Computed values

Calculations on In_Al in B2 cobalt aluminide (1 in every 16 substituted) with r²SCAN+SOC yield an energy of substitution of 2.25 eV.
With WC, we obtain for Ag_Ir in Al5IrTi in P4/mmm, tetragonal (1 in every 4 substituted) (remark: doubtful: it includes the strain energy of another functional's geometry) an energy of substitution of 2.78 eV.
With r2SCAN, we obtain for Zr_Sc in Cr4ScTa in F-43m, cubic (1 in every 4 substituted) an energy of substitution of -0.40 eV.
Calculations on V substituting for Ta (site 3 of 3) in ZrTa5Al2C4 in P-3m1 (1 in 20) with r²SCAN+SOC (remark: doubtful: it includes the strain energy of another functional's geometry) yield an energy of substitution of 0.66 eV.
With LDA, we obtain for W_Ta in MoNbP3Ta in P3m1, trigonal (1 in every 4 substituted) (remark: doubtful: it includes the strain energy of another functional's geometry) an energy of substitution of 0.86 eV.
With PBEsol, we obtain for Sb substituting for Mo in NbMoCN in P-6m2 (1 in 8) an energy of substitution of 5.46 eV.
With mBEEF, we obtain for Al substituting for Ga in MgGa2SnAs4 in I-42m (1 in 8) (remark: doubtful: it includes the strain energy of another functional's geometry) an energy of substitution of -0.50 eV.
Calculations on Zn_Al in AlGeO5Y in Pbam, orthorhombic (1 in every 4 substituted) with r2SCAN yield an energy of substitution of 6.41 eV.
With r²SCAN+rVV10, we obtain for C_N (site 1 of 3) in Al5As3BN3 in P3m1, trigonal (1 in every 12 substituted) (remark: doubtful) an energy of substitution of 1.24 eV.
With HSE06, we obtain for F_O (4-fold site) in O6RbScSe2 in P63mc, hexagonal (1 in every 24 substituted) an energy of substitution of -0.43 eV.
Calculations on Pt_Be in B3 beryllium telluride (1 in every 16 substituted) with PET-OMat-S (machine-learned potential) yield an energy of substitution of 1.68 eV.
Calculations on Ga_Mg in magnesium metasilicate ilmenite (1 in every 14 substituted) with SevenNet-0+D3(BJ) (machine-learned potential) (remark: doubtful: the cell isn't fully relaxed) yield an energy of substitution of 3.29 eV.
Calculations on a Zn-on-B substitution in rhombohedral BaB2VO6 in R-3 (1/8 substitution) with PBEsol yield an energy of substitution of 3.28 eV.
With HSE06, we obtain for K substituting for Sr in layered perovskite Sr2RuO4 in I4/mmm (1 in 10) an energy of substitution of 3.37 eV.
With PET-OMAD-S (machine-learned potential), we obtain for Ti_Zr in CuGaZr in F-43m, cubic (1 in every 8 substituted) an energy of substitution of 0.55 eV.
With optPBE-vdW, we obtain for Au substituting for Cu in Ca3Pt3Cu in Cmcm (1 in 6) (remark: doubtful: it includes the strain energy of another functional's geometry) an energy of substitution of -0.37 eV.